| Crystal | Symmetry | System | Method | Result |
|---|---|---|---|---|
| tetragonal AgBaFSe(102) surface | P4/nmm | terminated by AgF over Se | r2SCAN meta-GGA | perpendicular relaxation of the outermost silver atoms away from the slab's central plane -0.49 angstrom; perpendicular relaxation of the outermost fluorine atoms away from the slab's central plane -0.04 angstrom |
| monoclinic TeZr2(100) surface | C2/m | terminated by Te over Zr | r2SCAN+rVV10 | perpendicular relaxation of the outermost tellurium atoms away from the slab's central plane 0.03 angstrom |
| monoclinic Bi3S2Se2(110) surface | C2/m | terminated by Se over Bi | r2SCAN+rVV10 | perpendicular relaxation of the outermost selenium atoms away from the slab's central plane -0.20 angstrom |
| rhombohedral AlFe3Ge(0001) surface | R-3m | terminated by a half-occupied layer of Ge over Fe3Al | r2SCAN meta-GGA | perpendicular relaxation of the outermost germanium atoms away from the slab's central plane -0.05 angstrom |
| triclinic HInO4Se(001) surface | P-1 | terminated by 2 O over Se | r2SCAN meta-GGA | perpendicular relaxation of the outermost oxygen atoms away from the slab's central plane -0.02 angstrom |
| monoclinic Gd5Ir2(001) surface | C2/c | terminated by GdIr over Gd | r2SCAN meta-GGA | perpendicular relaxation of the outermost gadolinium atoms away from the slab's central plane -0.14 angstrom; perpendicular relaxation of the outermost iridium atoms away from the slab's central plane -0.30 angstrom |
| monoclinic manganese metavanadate(010) surface | - | terminated by MnV2O6 over MnV2O6 | r2SCAN+U | perpendicular relaxation of the outermost manganese atoms away from the slab's central plane -0.17 angstrom; perpendicular relaxation of the outermost vanadium atoms away from the slab's central plane -0.15 angstrom |
| rhombohedral AsSSc2(10-14) surface | R-3m | terminated by AsSSc2 over AsSSc2 | r2SCAN meta-GGA | perpendicular relaxation of the outermost scandium atoms away from the slab's central plane -0.15 angstrom; perpendicular relaxation of the outermost arsenic atoms away from the slab's central plane 0.20 angstrom; perpendicular relaxation of the outermost sulfur atoms away from the slab's central plane 0.05 angstrom |